Within OFR2, In3AlN2As2 [Pmm2, orthorhombic] is found to have a ΔHf of -0.18 eV atom⁻¹.

Within MACE-MPA-0+D3(BJ) (machine-learned potential), Ag2HgGeS2Se2 [Fmm2, orthorhombic] is found to have a ΔHf of -0.22 eV atom⁻¹.